[r2SCAN + T-matrix and Boltzmann transport] Ga1 N1, fluorine interstitial defect, charge state -1, free-carrier scattering neglected, defect concentration 1 × 10²⁰ cm⁻³, directionally averaged (remark: this method missed its lab check on dopants that give free carriers; the defect's scattering is probably a little low): lattice thermal conductivity at 200 K = 249 W/(m K), lattice thermal conductivity at 400 K = 123 W/(m K), lattice thermal conductivity at 600 K = 83.3 W/(m K)
[harmonic transition-state theory on optB88-vdW//rev-vdW-DF2] *Al(CH3CH(CH2)CH3)3F → *Al(CH3CH(CH2)CH3)2F + *CH3CH(CH2)CH3 on IrAl(110) (Al/Ir termination) (remark: the same calculation in rev-vdW-DF2 missed its lab check on barriers; a bond is so stretched that an adsorbate may be little more than its pieces; the barrier may be far too high, as the path may not begin at the reactant's lowest pose; the path may not begin at the reactant's pose): log10 of the forward rate constant in s⁻¹ (200 °C) = 6.3, log10 of the forward rate constant in s⁻¹ (300 °C) = 7.5, log10 of the forward rate constant in s⁻¹ (400 °C) = 8.4, log10 of the backward rate constant in s⁻¹ (300 °C, per site at unit coverages) = -0.7